{"formula": "BaZrN2", "sg": "P4/nmm", "case": "+3% uniaxial strain along [001], other dimensions held", "xc": "PET-OMAD-S (machine-learned potential)", "energy relative to the unstrained structure [meV/atom]": 5.786, "uniaxial tensile stress (negative in compression) [GPa]": 3.326}
{"formula": "double perovskite Sr2AlNbO6", "case": "+2.25% isotropic strain within the (111) plane", "xc": "r²SCAN+rVV10", "energy relative to the unstrained structure [meV/atom]": 14.44, "direction-averaged in-plane stress σip (positive for tension) [GPa]": 8.502}
{"formula": "Na4HgP2", "sg": "R-3m", "case": "uniaxial [0001] strain of +0.75%", "xc": "PET-OMat-S+D3(BJ) (machine-learned potential)", "energy relative to the unstrained structure [meV/atom]": 0.311, "uniaxial tensile stress (negative in compression) [GPa]": 0.517}
{"formula": "Mg4NiPtS8", "sg": "C2/m", "case": "under uniaxial strain of +1.6% in the [100] direction, other dimensions fixed", "xc": "r2SCAN meta-GGA", "energy relative to the unstrained structure [meV/atom]": 1.745, "uniaxial tensile stress (negative in compression) [GPa]": 1.929}